Computed values

Compound & Method & Remark & Result \\
\hline
trigonal tantalum hemicarbide (0001)/tetragonal hafnium oxide (101) junction & r2SCAN+rVV10 & this method failed a lab check: work of separation & work of separation 2.15 J/m² \\
orthorhombic Ba$_{2}$ZnAs$_{2}$(010)/monoclinic hafnium oxide (11$\bar{1}$) junction & r2SCAN+rVV10 & - & work of separation 0.648 J/m²; shortest distance across 2.50 Å; interface dipole -1.23 eV \\